First-principles data

TlInGa2Br8 in I-4m2 | r2SCAN with spin–orbit coupling | spin splitting of the valence band 0.00 meV | VB spin-splitting coefficient α 0.08 eV Å | spin splitting ΔCB 100 meV
TaNi2Pt5 in Pbam | r²SCAN | electron occupation of the 5d subshell per tantalum atom 3.8 | occupied Ta 5d band centre relative to EF -3.98 eV | electron occupation of the 3d subshell per nickel atom 8.8 | occupied Ni 3d band centre relative to EF -1.75 eV | electron occupation of the 5d subshell per platinum atom 8.9 | occupied Pt 5d band centre relative to EF -3.80 eV
LaIr2In5 in Immm | r²SCAN | formation energy from the elements -0.46 eV atom⁻¹
Ga5AlSn in P4/mmm | r²SCAN | volume-normalised absorption cross-section of a small spherical particle in water over 400–700 nm 3.5 μm²/μm³ | volume-normalised absorption cross-section of a small spherical particle in water over 700–1350 nm 0.93 μm²/μm³